Crystal; Symmetry; System; Functional; Remark; Result
bare, unpassivated (-111) surface of the monoclinic polymorph of HfO2; -; "surface O atom (bonded to 2 Hf, and to Al of the adsorbate; level with the adsorbate-free surface's top heavy atom) beside intact adsorbed AlCl3, surface concentration Γ = 0.76 nm⁻²"; r²SCAN on r²SCAN+rVV10 geometries; -; "ground-state Bader charge of O -1.45 e; Bader charge of O with the core hole (hole charge included) -0.85 e"
tetragonal GeO2; -; vacancy on O's site, neutral defects, 1 × 10²⁰ cm⁻³, directionally averaged; PBEsol (partly with r²SCAN force constants) + T-matrix and Boltzmann transport; "the same calculation in r2SCAN missed its lab check; a lower structure may have been missed; this charge state may not be the stable one"; "lattice thermal conductivity κL at 200 K 44.7 W/m·K; lattice thermal conductivity κL at 400 K 23.4 W/m·K; lattice thermal conductivity κL at 600 K 16.1 W/m·K"
4H-SiC; -; pair made of P on the Si site and B on the C site, 4H host, defect with charge 0 and trigonal C3v symmetry; HSE06 at r²SCAN's lattice; -; "average distance between the defect P atom and 3 neighboring C atoms 1.833 Å; boron–phosphorus bond distance in the defect center 1.851 Å"
Rh(C2H4)2(2,4-pentanedionate) adsorbed on Rh(111) with a precoverage of 11.4 Al per nm²; -; 1.57 nm² cell, acac: acetylacetonate; optB88-vdW//rev-vdW-DF2; "the same calculation in rev-vdW-DF2 missed its lab check on clean surfaces; the surface itself rearranges; it may split as it lands; the layer has a lower arrangement that the search missed; the search may have missed a lower arrangement of the layer"; adsorption energy E_ads (negative = bound) -4.82 eV
amorphous In-Ga-O with In:Ga = 1:2; -; "O atom (bonded to 2 In and 2 Ga; 3.92 Å from the defect) at interstitial H (charge -1; as a hydroxyl; nearest metals Ga at 2.4 Å, In at 2.8 Å, Ga at 2.9 Å, Ga at 3.1 Å and Ga at 3.4 Å)"; r²SCAN; "such values missed their lab check; a learned potential made the glass; metals trap two of the electrons, and in HSE06 such forms are almost never as stable as charge +1"; "¹⁷O quadrupolar coupling constant C_Q 1.75 MHz; electric-field-gradient (EFG) asymmetry η 0.87"
transformation of H2O plus Si(OH)3(OGeF3) into Si(OH)4 plus GeF3(OH) under aqueous conditions; -; 1 mol dm⁻³ in pure water, undissociated forms, no explicit solvent; PBE0-D3(BJ)/SMD//B3LYP-D4; checked against only a few measurements; Gibbs free energy of reaction at 25 °C -10.7 kJ/mol
GaN(0001) with its top Ga layer fully capped by NH2 and NH3 in a 3:1 ratio; -; "C atom (in C2H3O2, which has no bond to the surface; bonded to 3 H and C) of reacted acetic acid (split into C2H3O2 (with no bond to the surface) and H (on N)), surface concentration Γ = 0.95 nm⁻²"; r²SCAN ΔSCF on r²SCAN+rVV10 geometries; "its lab check passed, but had no case like this; the slab has an unscreened polarization field; the slab's own field lowers the top's lines by roughly 0.2 eV against the substrate's; other products may be lower"; BE(C 1s) relative to E_vac of the surface prior to adsorption (single-line experimental calibration) 288.87 eV
CH3CH2OH* → CH2CH2OH* + H* on Mo(110) precovered with 10.7 O/nm²; -; 1.12 nm² of surface per periodic cell; optB88-vdW//rev-vdW-DF2; "not checked against measurements; the layer rearranges into a lower form than its reference; the layer has a lower arrangement that the search missed"; reaction energy relative to isolated adsorbed species, without coadsorbate interactions 0.14 eV
O vacancy with added 2 H near the interface of SiO2 on relaxed Si0.5Ge0.5(001); -; 0.0 Å into the a-SiO2 from interface 1; HSE; "one site in one model; the passivant doesn't stay bonded at the defect; this method missed its lab check"; isotropic Si-29 hyperfine coupling constant of the atom with the largest spin density, charge state +1 -297.0 MHz
amorphous In-Zn oxide (In:Zn = 1:1); -; "O atom (bonded to 2 In and 2 Zn; 3.08 Å from the defect) at an O vacancy (charge 0; the missing O was bonded to 1 In and 3 Zn; nearest metals In at 1.9 Å, Zn at 2.0 Å, Zn at 2.3 Å, Zn at 2.4 Å and In at 2.9 Å)"; r²SCAN; "not checked against measurements; a learned potential made the glass; it may ionize in a larger cell; with the core hole its sign may differ"; "initial-state ΔBE(O 1s) vs. the O mean in the defect-free film 0.32 eV; O 1s binding energy shift without final-state effects, relative to the same atom in the absence of the defect 0.31 eV"
amorphous SiO2 surface with 1.4 free OH/nm²; -; "etch step (*O)2SiF2 + HF(g) → (*O)SiF3 + *OH (HF breaking the Si-O back bond; once the site has reacted with 1 HF), at the Si atom initially bonded to two F (1.58, 1.58 Å) and two O (1.59, 1.61 Å), 1.59 Å bond cleaved, 1.45 nm² surface cell"; transition-state theory on HSE06-D3(BJ)//r²SCAN+rVV10; "r2SCAN+rVV10 missed its lab check on barriers; one patch of a glass that a learned potential made; one site of one small amorphous model; the surface is metastable, as it has a lower form"; "log10 of the rate of passage through the TS in s⁻¹ per free site from the gas-phase reactant at 1 Torr and 25 °C -7.6; log10 of the rate of passage through the TS in s⁻¹ per free site from the gas-phase reactant at 1 Torr and 250 °C -3.4; log10 of the rate of passage through the TS in s⁻¹ per free site from the gas-phase reactant at 1 Torr and 600 °C -1.1; decadic logarithm of the barrier-crossing rate constant in s⁻¹ from the adsorbed state at 25 °C -4.3; decadic logarithm of the barrier-crossing rate constant in s⁻¹ from the adsorbed state at 250 °C 2.8; decadic logarithm of the barrier-crossing rate constant in s⁻¹ from the adsorbed state at 600 °C 6.5"
amorphous In-Zn-O with In:Zn = 5:1; -; "O atom (bonded to 4 In; 3.06 Å from the defect) at an O vacancy (charge +2; the missing O was bonded to 3 In; nearest metals In at 2.3 Å, In at 2.4 Å, In at 2.4 Å, In at 3.2 Å and In at 3.5 Å)"; r²SCAN; "not checked against measurements; a learned potential made the glass; without the cell's charged background, about 0.2 eV higher per unit of positive charge; with the core hole its sign may differ"; "initial-state ΔBE(O 1s) vs. the O mean in the defect-free film 0.25 eV; O 1s binding energy shift without final-state effects, relative to the same atom in the absence of the defect 0.18 eV"
gaseous Mo(NtBu)2F2; -; name: bis(tert-butylimido)difluoromolybdenum; G0W0@ωB97X-D3(BJ)//ωB97X-D3(BJ); not checked against measurements; "IE of occupied level 7, numbered from the top with degenerate levels merged 13.0 eV; IE of occupied level 8, numbered from the top with degenerate levels merged 13.3 eV; IE of occupied level 9, numbered from the top with degenerate levels merged 13.4 eV; IE of occupied level 10, numbered from the top with degenerate levels merged 13.8 eV; IE of occupied level 11, numbered from the top with degenerate levels merged 14.2 eV; IE of occupied level 12, numbered from the top with degenerate levels merged 14.3 eV"
GaF3(01-12) at its sixfold site; -; reaction GaBr2* + F* + SiBr4(g) → GaBr3* + SiFBr3(g) at a top Ga atom (originally bonded to 6 F), 2.01 nm² cell; HSE06-D3(BJ)//r²SCAN+rVV10; "not checked against measurements; a state may be metastable"; ΔE of ligand uptake 0.18 eV
tetragonal rutile SnO2; -; Mo on the Sn site, charge 0, spin 1, about C2h symmetry, nucleus: Sn with 6 O at 2.06 to 2.07 Å, 3.72 Å from the atom with the most spin, mean of 2 alike; DD-PBE0 on HSE06 geometries; the isotropic part lacks core polarization; "¹¹⁹Sn isotropic hyperfine parameter -84.4 MHz; anisotropic part (A∥ − a)/2 of the ¹¹⁹Sn hyperfine interaction -2.31 MHz"
rock-salt MgO; -; pair made of the Mg vacancy and Ga on the Mg site, in the q = -1 charge state; r²SCAN; such values missed their lab check, which had only other elements; "Mg 2p ΔBE (initial state, defective minus perfect crystal, 4-atom average at 3.8 Å from the defect center) -0.53 eV; initial-state Mg 2p core-level binding energy shift relative to the pristine crystal for an atom 4.3 Å from the defect center -0.52 eV; Mg 2p ΔBE (initial state, defective minus perfect crystal, 2-atom average at 4.5 Å from the defect center) -0.65 eV; Mg 2p ΔBE (initial state, defective minus perfect crystal, 2-atom average at 5.3 Å from the defect center) -0.65 eV"
a-In–Ga–Zn–O with cation ratio In:Ga:Zn = 10:1:1; -; "O atom (bonded to 3 In and 1 Ga; 2.77 Å from the defect) at an O vacancy holding one H (charge -1; as H on metal; the missing O was bonded to 4 In; nearest metals In at 2.0 Å, In at 2.5 Å, In at 2.5 Å, Ga at 2.7 Å and In at 3.2 Å)"; HSE06 on r²SCAN geometries; "such values missed their lab check; a learned potential made the glass; it may ionize in a larger cell; metals trap two of the electrons, and in HSE06 such forms are almost never as stable as charge +1; includes a lasting rearrangement of the glass"; ¹⁷O quadrupolar coupling constant C_Q 5.06 MHz
beta-Ga2O3; -; pair made of Mg on the Ga site and Al on the Ga site, lowest-energy structure taken separately for each charge; DD-r²SCAN; not checked against measurements; "lowest eigenvalue of the elastic dipole tensor in charge state -1, with the Fermi level at the VBM (positive for lattice expansion) -1.1 eV; middle eigenvalue of the elastic dipole tensor, charge state -1, EF at the valence band maximum (positive for lattice expansion) 0.0 eV; P1 in the -1 charge state for EF = Ev (elastic dipole principal values ordered P1 ≥ P2 ≥ P3, positive for dilatation of the crystal) 0.3 eV"
rutile TiO2 codoped with 2 Zn_Ti and 4 Sb_Ti per 12 f.u.; -; lowest arrangement found, stress-free, space group Cmmm; r²SCAN+rVV10; not checked against measurements; "⟨Ti–X⟩ bond length 1.946 Å; shortest bond distance involving titanium 1.871 Å; effective coordination number of Ti 5.6; largest titanium shift from the ideal position 0.10 Å; ⟨Sb–X⟩ bond length 1.980 Å; shortest bond distance involving antimony 1.934 Å"
gaseous CH3CHFCH3; -; name: 2-fluoropropane; binary-encounter-Bethe (BEB) theory on G0W0 levels//ωB97X-D3(BJ); not checked against measurements; "200 eV total electron ionisation (EI) cross-section 7.70 Å²; 500 eV total electron ionisation (EI) cross-section 4.67 Å²; 1000 eV total electron ionisation (EI) cross-section 2.87 Å²"
OH/H-terminated GaAs(110) (OH on every top Ga, H on every top As); -; etch step *Ga + *OH + HCl(g) → *Ga-Cl + H2O(g) (HCl turning OH into H2O), simulation cell with a 1.35 nm² cross-section parallel to the surface; RPBE//r²SCAN+rVV10; "not checked against measurements; the surface is metastable, as it has a lower form"; "energy of reaction between the separated reactants and the separated products -0.67 eV; ΔE from separated reactants to adsorbed products, prior to desorption -0.83 eV; product desorption energy 0.15 eV"
AlI3 adsorbed on Al-terminated γ-TiAl(110) precovered with 3.7 CH3CH(CH3)O per nm²; -; 1.37 nm² of surface per periodic cell; rev-vdW-DF2; "the surface itself rearranges; the layer rearranges into a higher form than its reference, and a lower one may exist; it may split as it lands; the search may have missed a lower arrangement of the layer"; "minimum bond length from adsorbed-species aluminum to surface titanium 2.66 Å; d_min(Al_ads-Al_surf) 2.88 Å; minimum bond length from adsorbed-species iodine to surface aluminum 2.80 Å; longest aluminum-iodine bond length in the adsorbate 2.80 Å"
sapphire (Al2O3); -; interstitial Pt, charge -1, spin 1/2, about C1 symmetry, nucleus: O with 3 Al at 1.81 to 1.94 Å and 1 Pt at 2.23 Å, 2.23 Å from the atom with the most spin; PBEsol on HSE06 geometries; this charge is never the stable one; "isotropic ¹⁷O HFCC -91.0 MHz; anisotropic part b of the ¹⁷O hyperfine interaction (A∥ = a_iso + 2b) -22.3 MHz; ¹⁷O quadrupolar coupling constant CQ 2.19 MHz; Voronoi spin population of the atom 0.136 electrons"
A-La2O3; -; C on the La site, spin-polarized, total moment 1 μB at charge state -4 and 0 μB at charge state -5; HSE; "the same atoms are lower as another defect; an unsure charge correction; the host also self-traps holes; such energies were too low in their lab check"; photon energy of vertical emission on hole capture at charge -5, if radiative 3.32 eV
a free-standing (110) film of 6 cation layers cut from tetragonal (P42/nmc) Hf0.5Zr0.5O2; -; indexed on a 3.6 × 3.6 × 5.2 Å cell, Hf and Zr in alternate planes, with 2 × (O added as a peroxide) on each face per 26 Å² cell; PBEsol on r²SCAN+rVV10 geometries; "not checked against measurements; it may have no barrier to the lower form; only metastable"; surface energy (mean of both faces, relative to the crystal and free O2 at 0 K) 1.7 J m-2
isolated Al adatom on strained Cu(100) (in-plane εxx = εyy = −1.5%); -; -; transition-state theory on r²SCAN+rVV10; not checked against measurements; "single-path hopping rate in the most favorable direction at 25 °C 3000 s⁻¹; single-path hopping rate in the most favorable direction at 100 °C 230000 s⁻¹; single-path hopping rate in the most favorable direction at 250 °C 3.1e+07 s⁻¹; single-path hopping rate in the most favorable direction at 400 °C 4.8e+08 s⁻¹"
BeTe; F-43m, No. 216; under uniaxial tension along [110], all other stress components relaxed; r²SCAN; -; smallest Christoffel matrix eigenvalue ρv² over all directions at 20% tensile strain 6.4 GPa
Ti2AlN; P6_3/mmc, No. 194; MAX-phase structure under uniaxial tensile stress along [10-10], lateral and shear stresses relaxed to zero; r²SCAN; -; "stored elastic energy at 1% elongation 1.2 meV/atom; stored elastic energy at 2.5% elongation 7.4 meV/atom; stored elastic energy at 5% elongation 27.9 meV/atom; stored elastic energy at 7.5% elongation 58.5 meV/atom; stored elastic energy at 10% elongation 96.3 meV/atom; stored elastic energy at 12.5% elongation 139.0 meV/atom"
InGaZnO4 in a low-density amorphous state at 4.75 g/cm³; -; O atom (neighbours Ga at 1.85 Å (which has 4 O), Zn at 1.94 Å (4 O), Zn at 2.00 Å (4 O)), 1 eV broadening applied, energies calibrated with the experimental ZnO peak, for defect-free quenched realization 5 after reorganising to a lower-energy structure; r²SCAN with half a core hole; "such values missed their lab check; a learned potential made the glass"; O K-edge XAS peak position (5th of 5 peaks) 545.4 eV
SiH2Cl2* dissociation into SiH2Cl* and Cl* on Si-terminated Mo3Si(110) with 7.4 preadsorbed Br atoms per nm²; -; 1.35 nm² of surface per periodic cell; RPBE//rev-vdW-DF2; it binds differently on the clean surface; change in transition-state energy from the clean surface, with both energies relative to the gas 3.98 eV
rutile (TiO2); -; Ni on the Ti site, spin-polarized, total moment 0 μB at charge state 0 and 1 μB at charge state -1; DD-r²SCAN; "the same atoms are lower as another defect; the spin is unsure; a lower electronic state was found; depends on the cell's size; from an extrapolated curve; such barriers missed their lab check, and real ones can be far lower"; Eb,n (classical, CC diagram, q = 0 before capture) 1.05 eV
amorphous In-Zn-O with In:Zn = 1:2; -; O atom (neighbours In at 2.07 Å (which has 5 O), In at 2.16 Å (5 O), In at 2.19 Å (6 O)), undefected host, quenched structure no. 6, broadening width 1 eV, energies corrected to reproduce the experimental peak in ZnO; r²SCAN with half a core hole; "such values missed their lab check; a learned potential made the glass"; "onset energy of the oxygen K-edge NEXAFS spectrum at the 0.25 Mb level 530.76 eV; normalized first moment of the O K-edge XAS spectrum over 528–548 eV 538.33 eV; O K-edge NEXAFS peak position (1st of 2) 533.0 eV; energy of the 2nd of 2 peaks in the O K-edge XANES 538.5 eV"